| formula | symmetry | case | theory | remark | result |
|---|---|---|---|---|---|
| Y2ScInN4 | #65 | +2.4% isotropic strain within the (001) plane | LAK | - | computed smallest direct gap 1.325 eV |
| BaSr2ZnSi2O8 | #164 | - | r²SCAN | - | static permittivity 17.1 |
| Sc2S2Te | Immm | +4.5% biaxial strain in the (100) plane | PET-OMAD-S (machine-learned potential) | - | energy relative to the unstrained cell 31.52 meV/atom; mean in-plane stress, positive in tension 4.268 GPa |
| LaGaTeSe | Pmc21 | - | GGA-PBEsol | - | volume 25.8 Å³ per atom |
| Sr3Ca5N4Se | Cm | - | r2SCAN+D3(BJ)-ATM | - | mean electron mass 1.30 electron masses |
| LuAlB2O6 | #148 | - | GGA-PBEsol | doubtful | hole mass (harmonic mean over directions) 1.274 m_e |
| HfZrCu2 | #99 | at the lattice parameters of HfZrAg2 | LDA | - | density of states within about 0.2 eV of the Fermi level 0.615 states/eV per atom; mean Fermi velocity 4.351 10⁵ m/s |
| Li2HgPbO4 | I-42m | - | r2SCANh | - | computed smallest direct gap 1.493 eV |
| CdZn4Se2Te3 | #160 | under uniaxial strain of +1% in the [1-100] direction | Stillinger-Weber (force field) | without LO-TO splitting | top optical phonon 311 cm⁻¹ |
| BaBO3 | #1 | - | r²SCAN | - | volume 15.7 Å³ per atom |
| MgZnS2 | #166 | - | HSE | - | volume 23.0 Å³ per atom |
| LaNi2P2 | #139 | under 6 GPa | CHGNet 0.3.0 (machine-learned potential) | - | lowest optical phonon at the zone centre (negative if imaginary) 91.55 cm⁻¹ |
| Ga4BAs5 | #160 | under uniaxial strain of +1% in the [11-20] direction | r2SCAN+D4 | - | computed band gap 0.18 eV |
| Mg2Zn2STe3 | Cm | - | r2SCAN+D3(BJ)-ATM | - | hole mass (harmonic mean over directions) 0.365 m_e |
| SrZnAsI | R-3m | - | vdW-DF3-opt1 | - | energy of formation -1.16 eV per atom |
| Ga2CO | I-42d | - | LDA | - | volume 11.9 Å³ per atom |
| CuSiO3 | #51 | -1% isotropic strain within the (001) plane | vdW-DF-C09 | not the ground state | net moment 0.20 μB per atom |
| V4C3O | #65 | - | GFN1-xTB (tight binding) | - | volume 8.8 Å³ per atom |
| Ca6S5Te | C2/m | - | r²SCAN | - | lowest optical phonon at the zone centre (negative if imaginary) 102.5 cm⁻¹ |
| TiAgCuSn | #216 | - | SCAN | - | density of states within about 0.2 eV of the Fermi level 0.643 states/eV per atom; mean Fermi velocity 3.172 10⁵ m/s |
| NbV5Sn2 | #115 | - | GGA-PBEsol | - | energy of formation -0.11 eV per atom |
| Cu2AlInSeSTe2 | #1 | - | r2SCAN+D4 | doubtful: it includes the strain energy of another functional's geometry | energy of formation -0.52 eV per atom |
| Sn2SSeTe2 | #156 | - | rVV10 | - | lowest optical phonon at the zone centre (negative if imaginary) 25.20 cm⁻¹ |
| BaGa3Al4 | #123 | - | r2SCAN+D4 | - | volume 20.7 Å³ per atom |